First-principles data

r2SCAN+rVV10 run on pair of chlorine atoms replacing neighboring sulfur atoms on opposite faces of a free-standing 2H-phase WS₂ monolayer (remark: not checked against measurements) finished: formation energy when neutral (from Cl2 gas and α-S) = 2.64 eV